Computed values

DFT (PBE) run on cubic Cs2AgBiBr6 finished: bulk elastic modulus = 20 GPa [measured: bulk modulus = 27.3 GPa]